Calculations on neutral Se on the Te site (SeTe) in trigonal Zr₃SSe₄Te (P3m1, #156) (periodic cell with 36 atoms) with rev-vdW-DF2 yield a DOS within ~0.4 eV of EF of 0.162 states/eV per atom.

With AM05, we obtain for tetragonal Ba₃CaMg₄P₄H₄ (I4mm, #107) (remark: doubtful: it includes the strain energy of another functional's geometry) an energy of mixing ΔE_mix (reference states: BaMgPH and CaMgPH, both in space group P4/nmm) of 8.637 meV/atom.